First-principles data

Crystal; Space group; System; Functional; Result
AgOs2B3; P-3m1, #164; -; r2SCAN+rVV10; formation energy from the elements -0.12 eV per atom
ZnSb2O4; P42/mbc; temperature: 900, carriers: holes, doping: 19; r2SCAN's bands with HSE06's correction to the gap (with spin-orbit coupling); calculated fundamental gap including spin–orbit effects 3.64 eV
vanadia (0 0 1); P4/nmm, #129; -; r2SCAN meta-GGA; surface formation energy 0.08 J/m²
Co8Pt; I4/mmm; -; r2SCAN+DMFT at 600 K with a fixed double counting; resistivity change with the assumed scattering rate scaled by 0.1 46 %
GaSbSe; P2/m, #10; -; r2SCAN+rVV10; "crystallographic density Dx 5.52 g/cc; energy of cohesion 3.23 eV per atom"
Lu5Pb3Ge; Cmc21; -; r2SCAN meta-GGA; net spin moment 0.00 μB/atom
Ti2CO; R-3m; -; r2SCAN meta-GGA; "G 145 GPa; Young's modulus 362 GPa"
Ba3Mn7O10; Pmmm; -; r2SCAN+U; atomic volume 13.8 Å³/atom
NbVB2C; R3m; -; GGA-PBEsol; atomic volume 9.0 Å³/atom
Ag2GeS3; Cmc21, #36; -; at 0 K, r2SCAN; "maximum clamped Pockels coefficient r^S 4.90 pm/V; max. n³r^S 98.1 pm/V; clamped n³r/ε in the optimal direction (ε parallel to the applied field) 9.84 pm/V"
Hf4GaGe3Te4; P-42m, #111; -; r2SCAN meta-GGA; r2SCAN resistivity of a square wire of width 8 nm at 300 K 21.6 uOhm cm
ScCdTe; P4/nmm, #129; -; r2SCAN+rVV10; "spin polarization P of the electric current (P < 0 for minority spin) 0.00 %; square root of the Fermi-surface average of v_F² 5.07 10⁵ m/s; smallest principal value of the plasma frequency tensor 3.81 eV; ρ0λ 14.4 10⁻¹⁶ Ω m²; ρλ figure of merit along the optimum axis 13.7 10⁻¹⁶ Ω m²; highest ρλ among the transport axes 16.1 10⁻¹⁶ Ω m²"